When Sn₂PbTe₃ (#182) is calculated with r2SCAN-L, the average volume per atom is 34.0 Å³/atom.